DFT results

LAK on r2SCAN geometries gives an O atom (bonded to 2 Ga and 1 Zn; 2.82 Å from the defect) at an O vacancy (charge 0; the missing O was bonded to 1 Ga and 3 Zn; nearest metals Ga at 1.4 Å, Zn at 1.6 Å, Zn at 2.2 Å, Zn at 2.3 Å and Zn at 3.2 Å) in amorphous Ga-Zn oxide (Ga:Zn = 1:2) (remark: such values missed their lab check; a learned potential made the glass) a ¹⁷O C_Q of 4.22 MHz.
r²SCAN gives an O atom (bonded to 4 Ga; 2.74 Å from the defect) at an O vacancy with one H 3.9 Å away (charge +1; as H on metal; the missing O was bonded to 3 Ga; the metals nearest to the vacant site are Ga at 1.8 Å, Ga at 2.1 Å, Ga at 2.4 Å, Ga at 2.9 Å and Ga at 3.2 Å) in Ga-Zn-O in the amorphous phase (Ga:Zn at. ratio 5:1) (remark: such values missed their lab check; a learned potential made the glass) a ¹⁷O C_Q of -2.50 MHz and a quadrupolar asymmetry of 0.59.
HSE06 on r2SCAN geometries gives an O atom (bonded to 4 Zn; to 3 Zn without the defect; 3.98 Å from the defect) at interstitial H (charge -1; as a hydroxyl; nearest metals Zn at 2.4 Å, Zn at 2.5 Å, Zn at 2.5 Å, Zn at 2.5 Å and In at 3.1 Å) in In-Zn-O in the amorphous phase (In:Zn at. ratio 1:2) (remark: such values missed their lab check; a learned potential made the glass; it may ionize in a larger cell; metals trap two of the electrons, and in HSE06 such forms are almost never as stable as charge +1; includes a lasting rearrangement of the glass) a ¹⁷O C_Q of -2.02 MHz.
HSE06 on r2SCAN geometries predicts that an O atom (bonded to 1 In, 1 Ga and 1 Zn; to 1 In, 1 Ga and 2 Zn without the defect; 2.94 Å from the defect) at an O vacancy holding one H (charge -1; as H on metal; the missing O was bonded to 2 Ga and 1 Zn; nearest metals Ga at 1.6 Å, Zn at 1.7 Å, Ga at 1.9 Å, Ga at 2.9 Å and Zn at 3.4 Å) in amorphous In-Ga-Zn oxide (In:Ga:Zn = 1:3:2) (remark: such values missed their lab check; a learned potential made the glass; it may ionize in a larger cell; metals trap two of the electrons, and in HSE06 such forms are almost never as stable as charge +1) has a ¹⁷O C_Q of 5.79 MHz.
r2SCAN with semicore states gives an O atom (bonded to 4 In at 2.19 to 2.27 Å) in amorphous In2O3 (defect-free, melt-quenched sample 5) (remark: such values missed their lab check; a learned potential made the glass) a ¹⁷O C_Q of 0.73 MHz.
HSE06 on r2SCAN geometries predicts that an O atom (bonded to 3 Ga; 2.62 Å from the defect) at interstitial H (charge -1; as a hydroxyl; nearest metals Zn at 2.4 Å, Ga at 2.4 Å, Ga at 2.4 Å, Ga at 2.5 Å and Ga at 2.7 Å) in a-InGaZnO (In:Ga:Zn = 1:4:1) (remark: such values missed their lab check; a learned potential made the glass; metals trap two of the electrons, and in HSE06 such forms are almost never as stable as charge +1; includes a lasting rearrangement of the glass) has a ¹⁷O C_Q of 6.42 MHz.
LAK on r2SCAN geometries predicts that an O atom (bonded to 4 In; 2.85 Å from the defect) at an O vacancy holding one H (charge +1; as H on metal; the missing O was bonded to 3 In and 1 Ga; nearest metals In at 2.0 Å, In at 2.4 Å, Ga at 2.5 Å, In at 2.6 Å and In at 2.8 Å) in amorphous In-Ga oxide (In:Ga = 3:1) (remark: such values missed their lab check; a learned potential made the glass; includes a lasting rearrangement of the glass) has a ¹⁷O C_Q of 3.39 MHz.
r²SCAN gives an O atom (bonded to 1 Ga and 2 Zn; 2.78 Å from the defect) at interstitial H (charge -1; as H on metal; nearest metals Zn at 1.6 Å, Zn at 1.8 Å, Ga at 2.8 Å, Zn at 2.9 Å and Zn at 2.9 Å) in Ga-Zn-O in the amorphous phase (Ga:Zn at. ratio 1:1) (remark: such values missed their lab check; a learned potential made the glass; usually not the lowest form at this charge) a ¹⁷O C_Q of 5.61 MHz and a quadrupolar asymmetry of 0.63.
LAK on r2SCAN geometries gives an O atom (bonded to 2 In, 1 Ga and 1 Zn; 3.44 Å from the defect) at interstitial H (charge -1; as H on metal; nearest metals In at 1.8 Å, Zn at 2.0 Å, In at 2.6 Å, Ga at 3.0 Å and Ga at 3.2 Å) in a-InGaZnO (In:Ga:Zn = 4:1:1) (remark: such values missed their lab check; a learned potential made the glass; usually not the lowest form at this charge) a ¹⁷O C_Q of 3.56 MHz.
r²SCAN gives an O atom (of a hydroxyl; neighbours Ga at 1.93 Å (which has 4 O), Ga at 2.03 Å (5 O), In at 2.46 Å (6 O); H at 0.997 Å; 1.0 Å from the defect) at interstitial H (charge +1; as a hydroxyl; nearest metals Ga at 2.5 Å, In at 2.6 Å, Ga at 2.6 Å, Ga at 2.7 Å and In at 2.8 Å) in In-Ga-O in the amorphous phase (In:Ga at. ratio 1:5) (remark: such values missed their lab check; a learned potential made the glass) a ¹⁷O C_Q of -4.84 MHz and a quadrupolar asymmetry of 0.60.
LAK on r2SCAN geometries gives an O atom (bonded to 1 In and 3 Zn; 3.20 Å from the defect) at an O vacancy holding one H (charge +1; as H on metal; the missing O was bonded to 1 In and 2 Zn; nearest metals Zn at 1.8 Å, In at 2.1 Å, Zn at 2.4 Å, Zn at 3.4 Å and Zn at 3.5 Å) in amorphous In-Zn oxide (In:Zn = 1:1) (remark: such values missed their lab check; a learned potential made the glass; the structure isn't a minimum in HSE06) a ¹⁷O C_Q of 2.39 MHz.
r²SCAN predicts that an O atom (bonded to 1 In and 3 Zn; 3.70 Å from the defect) at interstitial H (charge +1; as a hydroxyl; nearest metals Zn at 2.4 Å, Zn at 2.4 Å, In at 2.7 Å, In at 2.9 Å and Ga at 3.0 Å) in a-InGaZnO (In:Ga:Zn = 3:1:1) (remark: such values missed their lab check; a learned potential made the glass) has a ¹⁷O C_Q of -1.49 MHz and a quadrupolar asymmetry of 0.80.
r²SCAN gives an O atom (bonded to 3 In; 3.11 Å from the defect) at interstitial H (charge -1; as H on metal; nearest metals Zn at 1.6 Å, Zn at 2.2 Å, Zn at 2.7 Å, In at 2.8 Å and Zn at 3.0 Å) in amorphous In-Zn oxide (In:Zn = 2:1) (remark: such values missed their lab check; a learned potential made the glass; usually not the lowest form at this charge; includes a lasting rearrangement of the glass) a ¹⁷O C_Q of 4.85 MHz and a quadrupolar asymmetry of 0.47.
LAK on r2SCAN geometries predicts that an O atom (bonded to 2 In and 1 Zn at 1.95 to 2.09 Å) in In-Zn-O in the amorphous phase (In:Zn at. ratio 5:1) (defect-free, melt-quenched sample 5) (remark: such values missed their lab check; a learned potential made the glass) has a ¹⁷O C_Q of 4.24 MHz.
LAK on r2SCAN geometries predicts that an O atom (bonded to 2 In and 1 Ga at 1.97 to 2.06 Å) in In-Ga-O in the amorphous phase (In:Ga at. ratio 1:1) (defect-free, melt-quenched sample 5) (remark: such values missed their lab check; a learned potential made the glass) has a ¹⁷O C_Q of 3.82 MHz.
LAK on r2SCAN geometries gives an O atom (bonded to 2 In and 2 Ga; 2.91 Å from the defect) at an O vacancy (charge 0; the missing O was bonded to 3 Ga; nearest metals Ga at 1.5 Å, Ga at 1.5 Å, Ga at 2.4 Å, Ga at 3.0 Å and Ga at 3.0 Å) in In-Ga-O in the amorphous phase (In:Ga at. ratio 1:2) (remark: such values missed their lab check; a learned potential made the glass) a ¹⁷O C_Q of 3.45 MHz.